DFT results

Ag$_4$PdCa$_5$ (space group P4/mmm) was studied in hybrid DFT (HSE06), where its calculated bandgap equals 0.00 eV.
InLaOSe$_2$ (space group Aem2) was studied in TM, where its calculated bandgap equals 0.97 eV.